Calculated properties

Crystal & Case & Functional & Remark & Mean initial-state C 1s binding energy shift of 2 atoms at 2.7 Å from the defect centre, relative to the pristine crystal [eV] & Initial-state shift in C 1s core-electron binding energy (ΔCEBE) from its perfect-crystal value, for a single atom 2.9 Å from the defect center [eV] & Initial-state C 1s core-level binding-energy shift relative to the perfect crystal (single atom 3.4 Å from the defect center, lower value of the 2 inequivalent sites at that distance) [eV] & C 1s BE(defective) − BE(pristine), initial state only, single atom, higher-valued of 2 kinds of site at 3.4 Å from the defect centre [eV] & Initial-state shift in C 1s core-electron binding energy (ΔCEBE) from its perfect-crystal value, for a single atom 3.9 Å from the defect center [eV] & Initial-state C 1s core-level binding-energy shift relative to the perfect crystal (single atom 4.0 Å from the defect center, lower value of the 2 inequivalent sites at that distance) [eV] \\
\hline
4H-CSi & silicon–fluorine complex (Si_C–F_C), 4H polytype, charge +3, on the C site with 4 Si at 1.89 Å & DFT-r2SCAN & such values missed their lab check & 1.31 & 1.48 & 1.43 & 1.52 & 1.17 & 1.17 \\